Computed values

Nd₂Rh₃Al₉(310) (Cmcm, #63) | DFT-PBEsol | surface energy: 1.7 J/m2
CaMgBi (P4/nmm, #129) | r²SCAN+rVV10, from the optical spectrum | plasma energy of the free electrons: 3.34 eV
NaInSe₂(21-34) (R-3m, #166) | r²SCAN+rVV10 | surface energy: 0.5 J/m2
chalcopyrite CuAlSe₂ | DFT-HSE06 | theoretical least direct gap: 2.28 eV; vs experiment: band gap 2.6 eV
ThOTe (P4/nmm, #129), temperature: 600, bands: hse06, doping: 20 | Boltzmann transport in two models of scattering (r²SCAN's bands fitted to HSE06's, with spin-orbit coupling) | two-signed Seebeck coefficient at 600 K: -23 μV/K
rhombohedral Al4C3 (R-3m) | BSE on r²SCAN | linear dichroism of the C K edge: 0.90 Mb | depth of the C K edge's first peak under the conduction band by the Bethe-Salpeter equation: -3.5 eV
Sc3AsTe3 (P21/m), (001) surface | DFT-r2SCAN | work function: 5.0 eV
Ni₄V₂O₉ (P-3c1, #165) | r²SCAN+U (remark: without scattering by spins) | lattice thermal conductivity along a at 300 K by the Boltzmann equation in r2SCAN+U: 6.35 W/(m K) | lattice thermal conductivity along b at 300 K by the Boltzmann equation in r2SCAN+U: 6.35 W/(m K) | lattice thermal conductivity along c at 300 K by the Boltzmann equation in r2SCAN+U: 5.95 W/(m K) | lattice thermal conductivity in its best direction at 300 K by the Boltzmann equation in r2SCAN+U: 6.35 W/(m K) | mean lattice thermal conductivity with one isotope of each element at 300 K by the Boltzmann equation in r2SCAN+U: 6.33 W/(m K)
DyAgTl₂ (I4/mmm, #139) | DFT-r2SCAN | formation energy: -0.3 eV/atom
Pb5Zr2Ti3O15 (Pmm2) | DFT-r2SCAN (remark: with spin-orbit coupling) | energy above competing phases: 34 meV/atom
RbLiMoO₄ (Cc, #9) | BSE on r²SCAN | linear dichroism of the O K edge: 2.67 Mb | depth of the O K edge's first peak under the conduction band by the Bethe-Salpeter equation: 4.1 eV
AgIn₂AsSe₂(001) (I-4m2, #119) | r²SCAN+rVV10 | ionization energy: 5.3 eV
Ti₃TcRh₂ (P4/mmm, #123) | phonons alone in r²SCAN, at 300 K | mean free path of electrons at 300 K in r2SCAN, with any correction for spin-orbit coupling: 5.5 nm | phonon-limited resistivity at 300 K: 25.48 μΩ cm
beta-V₄As₃ | DFT-r2SCAN | largest atomic moment: 1.68 μB | magnetisation: 0.00 T | size of the spin polarisation at Fermi level: 0.00 %
MnGa₂ (P-1, #2), gap: HSE06, wavelength: 365, period: 100, width: 30, height: 150 | Meep, on r²SCAN+rVV10 | wire-grid extinction ratio at 365 nm: 37.9 dB | wire-grid transmittance at 365 nm: 66 %
Rb2Bi4Se7 (P21/m) | DFT-HSE06 | theoretical band gap: 1.2 eV
HfSnO4 (Cmmm) | HSE06 with spin-orbit coupling, on the junction's k-mesh | theoretical band gap of the junction's crystal, with spin-orbit coupling: 4.12 eV
GdPt₃ (Pm-3m, #221) | r²SCAN, with independent particles | film's extinction coefficient k at 365 nm: 2.92 | film's refractive index n at 365 nm: 2.40
thortveitite-type In₂Si₂O₇ | DFT-r2SCAN | lattice thermal conductivity in its best direction at 300 K by the Boltzmann equation in r2SCAN: 10.87 W/(m K)
Bi₃GaO₆(110) (Cmc2₁, #36) | DFT-r2SCAN | surface energy: 0.4 J/m2
Ca4S3 (Pm-3m) | rev-vdW-DF2 | density: 2.37 g/cm³ | energy above competing phases: 70 meV/atom | states at Fermi level: 0.08 per eV per atom
SrYScTe4 (P2/m) | r²SCAN, quasi-harmonic to first order | mean linear thermal expansion at 300 K by r2SCAN: 13.4 10⁻⁶/K | mean linear thermal expansion from 300 to 1000 K by r2SCAN: 13.7 10⁻⁶/K | mean Grüneisen parameter at 300 K by r2SCAN: 1.161 | thermal pressure coefficient at 300 K by r2SCAN: 1.33 MPa/K
KMnF₄ (P4/mmm, #123) | DFT-HSE06 | theoretical band gap: 2.8 eV
K₂ZnTe₂ (Ibam, #72) | phonons at Γ and the response to a field (r²SCAN) | static permittivity, as AMSET was given it: 8.3 | polar phonon's effective energy: 19 meV